Computed values

[HSE06 on r2SCAN geometries] amorphous-phase InGaZnO4, Ga atom (bonded to 5 O; to 4 O without the defect; 3.60 Å from the defect) at interstitial H (charge -1; as a hydroxyl; nearest metals Zn at 2.4 Å, Zn at 2.5 Å, In at 2.6 Å, Zn at 3.0 Å and Ga at 3.4 Å) (remark: such values missed their lab check; a learned potential made the glass; metals trap two of the electrons, and in HSE06 such forms are almost never as stable as charge +1; the sign means little, as η is near 1): nuclear quadrupole coupling constant C_Q of ⁷¹Ga = -11.8 MHz